Calculated properties

According to PBEsol, a (10-10)-oriented trigonal Mn₂Co₃Ge surface (P-3m1) (3.5 Å thick film) has a surface energy of 2.69 J/m2.
At the PET-MAD-S 1.6 (machine-learned potential) level, the (100) surface of Cd3Zn2S3Se2 (Imm2) (4.0 Å film) shows a surface energy of 0.36 J/m2.
At the HSE06 level, a (100)-oriented tetragonal SrRh₂Ga₂ surface (I4/mmm) (6.5 Å thick film) (remark: doubtful: it includes the strain energy of another functional's geometry) shows a surface energy of 1.38 J/m2.
At the PBEsol level, the (100) surface of Pd4AuSn (C2/m) (12.5 Å film) shows a surface energy of 1.64 J/m2.
At the optB88-vdW level, a (110)-oriented orthorhombic Al₄CO₄ surface (Cmc2₁) (9.6 Å thick film) (remark: doubtful: it includes the strain energy of another functional's geometry) shows a surface energy of 2.74 J/m2.
At the HISS level, a (11-20)-oriented rhombohedral Mo₂C surface (R-3m) (7.4 Å thick film) (remark: doubtful: it includes the strain energy of another functional's geometry) shows a surface energy of 3.58 J/m2.
According to r²SCAN, a (0001)-oriented hexagonal MoGe₂ surface (P6₂22) (13.5 Å thick film) has a surface energy of 1.41 J/m2.
At the SCAN level, the (001) surface of Li2O (P42/mnm) (9.2 Å film) (remark: doubtful: it includes the strain energy of another functional's geometry) shows a surface energy of 1.35 J/m2.
According to HSE06, the (100) surface of MnPdP (P4/nmm) (7.3 Å film) (remark: doubtful: it includes the strain energy of another functional's geometry) has a surface energy of 0.41 J/m2.
At the HSE06 level, a (100)-oriented tetragonal BaMg₂Si₂ surface (I4/mmm) (9.2 Å thick film) (remark: doubtful: it includes the strain energy of another functional's geometry) shows a surface energy of 0.92 J/m2.
According to PET-OMAD-S (machine-learned potential), a (010)-oriented orthorhombic TlCdBr₃ surface (Pnma) (4.1 Å thick film) has a surface energy of 0.10 J/m2.
According to HSE06, a (10-11)-oriented rhombohedral Ti₄Ir₂Co surface (R-3m) (10.9 Å thick film) (remark: doubtful: it includes the strain energy of another functional's geometry) has a surface energy of 2.37 J/m2.
According to SevenNet-0 (machine-learned potential), a (100)-oriented tetragonal MnCo₄ surface (I4/m) (8.2 Å thick film) has a surface energy of 2.03 J/m2.
According to PET-MAD-S 1.6 (machine-learned potential), a (110)-oriented tetragonal LaRhP surface (I4₁md) (7.2 Å thick film) has a surface energy of 1.19 J/m2.
According to rMS-RPBEl, a (11-20)-oriented rhombohedral VGaO₂ surface (R-3m) (8.3 Å thick film) (remark: doubtful: it includes the strain energy of another functional's geometry) has a surface energy of 0.67 J/m2.
According to MACE-MPA-0 (machine-learned potential), a (100)-oriented tetragonal PdNi₄Cu₄ surface (I4/mmm) (7.6 Å thick film) has a surface energy of 1.80 J/m2.